Calculations on a sheet of B6C3Se2S with SevenNet-l3i5 (machine-learned potential) (remark: doubtful: the cell and its end members may not have kept one structure) yield an energy of mixing from B2CSe and B2CS as such sheets of -1.465 meV/atom.